Calculations on PtRhRuMo (space group No. 47) with HSEsol yield a calculated VBM–CBM gap of 0.00 eV.
Calculations on TaAsO5 (space group No. 129) (at the lattice parameters of TaPO5) with rMS-RPBEl yield a calculated VBM–CBM gap of 4.42 eV.
With DD-PBE0, we obtain for ZrGeO4 (space group Cmmm) (+1.5% biaxial strain in the (001) plane) a calculated VBM–CBM gap of 3.49 eV.
Calculations on monoclinic barium carbonate (P = 4 GPa) with LC-ωPBE+SOC yield a calculated VBM–CBM gap of 12.08 eV.
Calculations on Ru4Ti4C3N (space group No. 107) with HISS yield a calculated VBM–CBM gap of 0.00 eV.
With HSE, we obtain for InB5P3Sb3 (space group No. 156) a calculated VBM–CBM gap of 0.00 eV.
Calculations on Zr3S5Se (space group No. 8) with HSE06+D3(BJ) yield a calculated VBM–CBM gap of 1.20 eV.
With HSE06+D3, we obtain for HfLi2Br6 (space group No. 162) a calculated VBM–CBM gap of 4.49 eV.